Simulation summary

Compound	System	Theory	Remark	Nuclear quadrupole interaction constant C_Q(¹¹⁵In) [MHz]	Quadrupole asymmetry parameter η
amorphous InGaZnO4 (cooled at 270 K/ps)	In atom (bonded to 5 O at 2.08 to 2.29 Å), defect-free, quenched sample 8	r²SCAN	such values missed their lab check, which had only other elements; a learned potential made the glass	77	0.34